Q: What does RPBE//rev-vdW-DF2 give for the reaction AlH2(acac)* → AlH(acac)* + H* on Al/Cu-terminated η2-CuAl(001) (axes b < c < a) (acac: acetylacetonate)?
A: The activation barrier from the adsorbed reactant is 0.54 eV and the energy of the transition state relative to the gas-phase reactant is -0.56 eV.